| compound | symmetry | case | method | result | measured |
|---|---|---|---|---|---|
| WMoN2 | P3m1 | Sb dopant on a Mo site (SbMo), 11.1% Sb doping | PBEsol | unit cell dimension a 2.918 angstrom; lattice parameter c 6.384 angstrom; mean dopant-site bond length (CN = 4) 2.439 angstrom; relative change in volume per atom 1.835 % | - |
| ZnSnAs2 | P3m1 | - | PBE | unit cell dimension a 4.192 angstrom; lattice parameter c 6.900 angstrom; density 5.281 g/cm3; average distance from each atom to its closest neighbor 2.544 angstrom; closest atom–atom distance 2.460 angstrom | ZnSnAs2 (chalcopyrite, I-42d): density = 5.53 g/cm³ (pycnometric) |
| Mo4S7Se | P3m1 | Re dopant on a Mo site (ReMo) (site 3 of 4), 1 in every 16 substituted | PBE+D3(BJ) | unit cell dimension a 3.155 angstrom; lattice parameter c 24.27 angstrom; mean dopant-site bond length (CN = 6) 2.457 angstrom; relative change in volume per atom -0.626 % | - |
| orthorhombic Ag2SO4 | Fddd | - | r2SCAN | unit cell dimension a 5.560 angstrom; lattice constant b 10.97 angstrom; lattice parameter c 12.52 angstrom; density 5.424 g/cm3; average distance from each atom to its closest neighbor 1.733 angstrom; average nearest-neighbor distance around S (CN = 4) 1.484 angstrom | a = 5.82 Å (oF56, on the paper's own axes), density = 5.45 g/cm³ (302 K) |